Computed values

single gas-phase pair of neutral Ba and Hg atoms, lowest electronic state found, relative to the separate atoms by scalar-relativistic MP2 (remark: not checked against measurements) -> interatomic potential energy U(r) at r = 0.45 Å 6542.5 eV, interatomic potential energy U(r) at r = 0.5 Å 4751.6 eV, interatomic potential energy U(r) at r = 0.6 Å 2651.2 eV, interatomic potential energy U(r) at r = 0.7 Å 1536.7 eV, interatomic potential energy U(r) at r = 0.9 Å 588.7 eV, interatomic potential energy U(r) at r = 1 Å 371.9 eV
Si-terminated CoSi<sub>2</sub>(111) slab with one Ti atom substituted for Si in its uppermost atomic plane, Ti relaxes off the site by rev-vdW-DF2 -> h_Ti above the clean-surface top atomic plane -2.04 Å, off-centre displacement of the titanium atom 2.04 Å, closest titanium–silicon contact distance 2.45 Å, closest titanium–cobalt contact distance 2.56 Å, Bader net atomic charge Q(Ti) 1.12 e, maximum displacement of the host atoms 0.26 Å